In₃AlN₃P in Cm, #8, (010) surface, 7.1 Å film; PBEsol; specific surface energy: 1.08 J m-2
Cu₆Al in R-3m, #166, (10-11) surface, 11.2 Å film; PET-MAD-S 1.6 (machine-learned potential); specific surface energy: 1.44 J m-2
Ta7Nb in I4/mmm, (100) surface, 7.0 Å film; LDA (remark: doubtful: it includes the strain energy of another functional's geometry); specific surface energy: 2.87 J m-2
IrSnSe in P2₁/c, #14, (110) surface, 8.6 Å film; optB86b-vdW (remark: doubtful: it includes the strain energy of another functional's geometry); specific surface energy: 1.49 J m-2